DFT results

Q: What does HSE give for monoclinic AuPd6Sb2 [C2/m]?
A: The N(E) within ~0.2 eV of EF is 0.315 states/eV per atom.

Task: estimate the LDA result for the trigonal InAuNi2Sb (11-20) surface [P3m1] (6.3 Å thick film).
Answer: N(E) within ~0.2 eV of EF 0.715 states/eV per atom

Q: What does GGA-PBEsol give for the hexagonal Hg2U (11-20) surface [P6/mmm] (7.6 Å thick film)?
A: The N(E) within ~0.2 eV of EF is 2.033 states/eV per atom, the spin polarization ratio near the Fermi energy is 54.36 % and the maximum site-projected spin moment is 2.625 μB.

Q: What does r2SCAN+SOC give for the monoclinic Zn9CaSr2 (100) surface [C2/m] (4.5 Å thick film) (remark: doubtful)?
A: The N(E) within ~0.2 eV of EF is 0.697 states/eV per atom.

Q: What does GGA-PBEsol give for the (110) surface of CuAlGe [F-43m] (8.1 Å film)?
A: The N(E) within ~0.2 eV of EF is 0.285 states/eV per atom.

Q: What does GGA-PBEsol give for the tetragonal Au2MgCa (110) surface [P4/mmm] (7.2 Å thick film) (remark: doubtful)?
A: The N(E) within ~0.2 eV of EF is 0.596 states/eV per atom.

Q: What does HSE give for the tetragonal Ga2ZnMn5 (100) surface [I4/mmm] (5.6 Å thick film)?
A: The N(E) within ~0.2 eV of EF is 0.347 states/eV per atom, the spin polarization ratio near the Fermi energy is -3.96 % and the maximum site-projected spin moment is 3.991 μB.

Task: estimate the HSE result for a slab model of the (101) surface of SnGaMg4 (slab thickness ca. 11 Å, Miller indices {111} referred to the underlying cubic lattice) (remark: doubtful).
Answer: N(E) within ~0.2 eV of EF 0.423 states/eV per atom

Q: What does LDA give for Mo4GaGeC2 [P-6m2]?
A: The N(E) within ~0.2 eV of EF is 0.533 states/eV per atom.

Task: estimate the GGA-PBEsol result for the (10-10) surface of Ca2Mg6Y [P6/mmm] (7.9 Å film) (remark: doubtful).
Answer: N(E) within ~0.2 eV of EF 1.138 states/eV per atom

Task: estimate the HSE result for the tetragonal ZrHf2C3 (110) surface [I4/mmm] (6.9 Å thick film).
Answer: N(E) within ~0.2 eV of EF 0.106 states/eV per atom

Task: estimate the HSE result for the cubic Co8N (111) surface [Fm-3m] (4.1 Å thick film) (remark: doubtful: the cells may be in different spin or electronic states, so their differences needn't come from the stated change).
Answer: N(E) within ~0.2 eV of EF 0.211 states/eV per atom, spin polarization ratio near the Fermi energy -57.77 % and maximum site-projected spin moment 2.192 μB

Task: estimate the GGA-PBEsol result for a slab model of the (100) surface of HfGeTe (approx. thickness 10 Å, Si instead of the outermost Ge).
Answer: N(E) within ~0.2 eV of EF 0.343 states/eV per atom

Q: What does GGA-PBEsol give for the orthorhombic NiZr3 (110) surface [Cmcm] (12.3 Å thick film)?
A: The N(E) within ~0.2 eV of EF is 1.013 states/eV per atom.

Task: estimate the r2SCAN+D3(BJ)-ATM result for the (11-20) surface of MgYPd4Sn2 [R-3m] (6.9 Å film) (remark: doubtful).
Answer: N(E) within ~0.2 eV of EF 0.464 states/eV per atom

Task: estimate the BLYP result for tetragonal Ni3Ta2 [P4/nmm].
Answer: N(E) within ~0.2 eV of EF 0.511 states/eV per atom

Q: What does LDA give for the rhombohedral TaCaN2 (11-20) surface [R-3m] (9.4 Å thick film)?
A: The N(E) within ~0.2 eV of EF is 0.280 states/eV per atom.

Task: estimate the rev-vdW-DF2 result for a (110) film of PtAg (about 8 Å thick ({100} on the underlying cubic axes), with Au for the outermost Ag).
Answer: N(E) within ~0.2 eV of EF 0.772 states/eV per atom

Task: estimate the r²SCAN result for the (001) surface of β-LiSn [I41/amd] (4.3 Å film).
Answer: N(E) within ~0.2 eV of EF 0.528 states/eV per atom

Task: estimate the LDA result for a sheet of WReSSe3 [Pmn21] (1 layer) (remark: doubtful: the cells may differ in a second way, such as a distortion that only some of them made, so their differences needn't come from the stated change).
Answer: N(E) within ~0.2 eV of EF 0.475 states/eV per atom

Task: estimate the TM result for the orthorhombic CrU2N3 (010) surface [Immm] (7.4 Å thick film) (remark: doubtful).
Answer: N(E) within ~0.2 eV of EF 0.929 states/eV per atom, spin polarization ratio near the Fermi energy 75.46 % and maximum site-projected spin moment 2.820 μB

Task: estimate the GGA-PBEsol result for the (110) surface of Sc4PS4 [I4/m] (17.3 Å film).
Answer: N(E) within ~0.2 eV of EF 0.273 states/eV per atom

Task: estimate the TASK result for the hexagonal SnAgSc (10-10) surface [P63mc] (15.8 Å thick film).
Answer: N(E) within ~0.2 eV of EF 0.273 states/eV per atom

Q: What does GGA-PBEsol give for the (100) surface of Pt2AuAg8 [C2/m] (14.0 Å film) (remark: doubtful)?
A: The N(E) within ~0.2 eV of EF is 0.365 states/eV per atom.

Task: estimate the GGA-PBEsol result for hexagonal Fe3As [P63/mmc].
Answer: N(E) within ~0.2 eV of EF 0.982 states/eV per atom, spin polarization ratio near the Fermi energy -19.22 % and maximum site-projected spin moment 2.017 μB

Task: estimate the HSE result for the (010) surface of La6ZnIn5 [Cmmm] (16.4 Å film) (remark: doubtful: the cells may differ in a second way, such as a distortion that only some of them made, so their differences needn't come from the stated change).
Answer: N(E) within ~0.2 eV of EF 0.353 states/eV per atom

Task: estimate the SG4 result for Ru [R-3m].
Answer: N(E) within ~0.2 eV of EF 0.860 states/eV per atom and avg. Fermi velocity vF 5.394 10⁵ m/s

Q: What does WC give for NbPt2 [Immm]?
A: The N(E) within ~0.2 eV of EF is 0.552 states/eV per atom and the avg. Fermi velocity vF is 6.118 10⁵ m/s.

Q: What does MS1 give for the cubic AlPt3 (311) surface [Pm-3m] (7.0 Å thick film)?
A: The N(E) within ~0.2 eV of EF is 0.689 states/eV per atom.

Q: What does optB88-vdW give for monoclinic Al4Cu2Ti3 [C2/m]?
A: The N(E) within ~0.2 eV of EF is 0.640 states/eV per atom.

Q: What does GGA-PBEsol give for the (010) surface of Hf2ZrTiN4 [C2/m] (6.3 Å film)?
A: The N(E) within ~0.2 eV of EF is 0.469 states/eV per atom.

Task: estimate the r²SCAN result for the hexagonal AuTi6As2 (10-10) surface [P-62m] (6.1 Å thick film).
Answer: N(E) within ~0.2 eV of EF 1.504 states/eV per atom